Simulation summary

- PtCuAl2 (P4mm): revTPSS (remark: doubtful: it includes the strain energy of another functional's geometry) heat of formation -0.35 eV atom⁻¹
- SnPtS2Se2 (P3m1): optB88-vdW calculated Eg^dir 1.097 eV